tetradymite-type Sb2Te2Se, (0001) surface, Te termination above Sb | r²SCAN+rVV10 | surface energy per unit area 0.2 J/m²
NaCl-type SrS, (110) surface, half a layer of SrS termination above SrS | r²SCAN+rVV10 | surface energy per unit area 0.9 J/m²
chalcopyrite BeGeAs2, (001) surface, half a layer of As termination above BeGe | DFT-r2SCAN | surface energy per unit area 1.1 J/m²
intermetallic CaSn3 (Pm-3m, no. 221), (111) surface, CaSn3 termination above CaSn3 | DFT-r2SCAN | surface energy per unit area 0.5 J/m²
manganese rhodium silicide (MnRhSi) (Pnma, no. 62), (100) surface, Mn termination above Rh | DFT-r2SCAN | surface energy per unit area 1.8 J/m²
intermetallic ZrGa (I41/amd, no. 141), (103) surface, Zr termination above Zr and 2 Ga | DFT-r2SCAN | surface energy per unit area 2.2 J/m²
Sc6SiS5 (C2/m, no. 12), (010) surface, Sc2S2 termination above Sc2SiS | DFT-r2SCAN | surface energy per unit area 1.1 J/m²
Heusler Ni2ZnGe, (110) surface, Ni2ZnGe termination above Ni2ZnGe | DFT-r2SCAN | surface energy per unit area 1.1 J/m²
Sr2SiS4 (P21/m, no. 11), (10-1) surface, Sr termination above S | DFT-r2SCAN | surface energy per unit area 0.3 J/m²
yttrium copper sulfide (YCuS2) (Pnma, no. 62), (100) surface, S termination above Y | DFT-r2SCAN | surface energy per unit area 0.6 J/m²
intermetallic Sc2Pt2In (P4/mbm, no. 127), (110) surface, half a layer of In termination above Sc | DFT-r2SCAN | surface energy per unit area 1.5 J/m²
potassium samarium fluoride (KSmF4) (Pnma, no. 62), (001) surface, K termination above F | DFT-r2SCAN | surface energy per unit area 0.5 J/m²